crystal & system & functional & remark & decadic logarithm of the infinite-pressure rate coefficient in cm³ s⁻¹ molecule⁻¹ for the singlet route at 100 °C & decadic logarithm of the infinite-pressure rate coefficient in cm³ s⁻¹ molecule⁻¹ for the singlet route at 200 °C & decadic logarithm of the infinite-pressure rate coefficient in cm³ s⁻¹ molecule⁻¹ for the singlet route at 300 °C & decadic logarithm of the infinite-pressure rate coefficient in cm³ s⁻¹ molecule⁻¹ for the singlet route at 400 °C \\
\hline
gas-phase reaction CoCp(CO) + Si(CH3)(OSiH3)3 → Co(Si(OSiH3)3)(CH3)Cp(CO) & second reactant: a molecular model of a methyl; surface modeled: a low-k organosilicate & transition-state theory with Eckart tunneling on PW6B95-D3(BJ)//ωB97X-D3(BJ) & not checked against measurements; another of the model's groups binds in the highest saddle, which may lie too low; needs a change of spin, so may be far slower; a path in another spin may be far faster & -26.5 & -24.7 & -23.5 & -22.6 \\